H interstitial in amorphous In2O3, structure 3, 180 atoms per cell by r²SCAN + transition-state theory (remark: a learned potential made the glass; not checked against measurements) => ratio of the proton's diffusivity to the deuteron's (at 100 °C) 1.3, ratio of the proton's diffusivity to the deuteron's (at 200 °C) 1.2, ratio of the proton's diffusivity to the deuteron's (at 300 °C) 1.2, ratio of the proton's diffusivity to the deuteron's (at 400 °C) 1.2